- MnCr2TiSe6 (R3), Zn substituting for Cr (site 1 of 2), 1 in 6: r²SCAN energy of substitution 1.12 eV
- ZnGa2O4 (Imma), Mg substituting for Zn, 1 in 4: PBEsol energy of substitution -2.95 eV
- C8 Nb1 Si4 Zr3 (Pm, no. 6), B replacing C (site 1 of 8), 1 in every 16 substituted: r²SCAN+D3(BJ)-ATM+SOC (remark: doubtful: it includes the strain energy of another functional's geometry) energy of substitution 0.91 eV
- chalcopyrite AgAlS2, Re replacing Ag, 1 in every 8 substituted: PBEsol energy of substitution 4.51 eV
- ordered Ta0.5Nb0.5W2 (P-3m1, no. 164), Ti replacing Ta, 1 in every 6 substituted: HSE06 energy of substitution 0.25 eV
- C1 Si5 (P2/m, no. 10), Sb replacing Si (site 3 of 5), 1 in every 20 substituted: rVV10 (remark: doubtful: it includes the strain energy of another functional's geometry) energy of substitution 1.13 eV
- La2 O1 (P4/mmm, no. 123), N replacing O, 1 in every 8 substituted: PBEsol energy of substitution 3.01 eV
- Mo1 N1 (P63/mmc, no. 194), Fe replacing Mo (site 2 of 2), 1 in every 16 substituted: BEEF-vdW energy of substitution 1.00 eV
- B1 Rb1 S3 (P21/c, no. 14), Cs replacing Rb, 1 in every 8 substituted: HSE06 energy of substitution -0.11 eV
- Al2 As1 Ga1 N2 (P3m1, no. 156), Cd replacing Al (site 3 of 4), 1 in every 16 substituted: PBEsol (remark: doubtful) energy of substitution 2.03 eV
- Co1 Ir1 La6 (R-3, no. 148), Ru replacing Co, 1 in every 4 substituted: MACE-MPA-0 (machine-learned potential) energy of substitution -0.60 eV
- Pt2S3Se, P substituting for S (site 3 of 3) in a sheet, 1 in 18: r²SCAN+D3(BJ) energy of substitution 1.31 eV